DFT results

Calculations on lithia (Li2O) (Pn-3m, no. 224) with GGA-PBE (remark: doubtful) yield a lowest optical phonon at the zone centre (negative if imaginary) of 22.16 cm⁻¹. With GGA-PBE, we obtain for Al3InP2As2 (Pm, no. 6) ((001) in-plane biaxial strain of +2.4%, no out-of-plane cell relaxation) a lowest optical phonon at the zone centre (negative if imaginary) of 57.46 cm⁻¹. Calculations on B1 indium(III) nitride (+0.75% [001] uniaxial strain) with GFN1-xTB (tight binding) yield a lowest optical phonon at the zone centre (negative if imaginary) of 238.3 cm⁻¹. With MACE-MPA-0+D3(BJ) (machine-learned potential), we obtain for tetragonal barium peroxide a lowest optical phonon at the zone centre (negative if imaginary) of 170.5 cm⁻¹. Calculations on TiNiSi2 (P4/mmm) (-1.5% biaxial strain in the (001) plane) with PET-OMat-S (machine-learned potential) yield a lowest optical phonon at the zone centre (negative if imaginary) of 61.65 cm⁻¹. With PET-MAD-S 1.6 (machine-learned potential), we obtain for BiSrRb (Imm2, no. 44) a lowest optical phonon at the zone centre (negative if imaginary) of 30.50 cm⁻¹. Calculations on titanium nickel tin (TiNiSn) (F-43m, no. 216) (constrained to the HfNiSn lattice) with PET-OMat-S+D3(BJ) (machine-learned potential) yield a lowest optical phonon at the zone centre (negative if imaginary) of 198.1 cm⁻¹. Calculations on a 2D sheet of carbon (C) with GFN1-xTB (tight binding) yield a lowest optical phonon at the zone centre (negative if imaginary) of 767.4 cm⁻¹.